Calculated properties

Cu3NiTi8S16 (R3m) by r²SCAN -> mean atoms-in-molecules (AIM) charge on Cu 0.62 e, mean atoms-in-molecules (AIM) charge on Ni 0.55 e, mean atoms-in-molecules (AIM) charge on Ti 1.79 e, mean atoms-in-molecules (AIM) charge on S -1.05 e